Calculated properties

Compound, Symmetry, Functional, Remark, Alloy formation enthalpy from the C2 parent compounds SnGeSi2O8 and SnCSi2O8 [meV/atom]
Sn2GeCSi4O16, "C2, No. 5", revTPSS, doubtful: it includes the strain energy of another functional's geometry, 0.032